Computed values

Task: estimate the r2SCAN+U result for FeOs2O6 (P42/mnm).
Answer: ΔHf -1.34 eV/atom